optB86b-vdW run on a 4-layer stack of GaSe in AbbA CaaC AccA CbbC stacking, sites lettered from the bottom, anions in capitals (remark: not checked against measurements) finished: lattice constant a (taken from the isolated layer and kept fixed) = 3.773 Å, out-of-plane potential difference (top minus bottom, in vacuum) = 0.0 mV, 2D electric polarization along the upward surface normal = 0.000 pC/m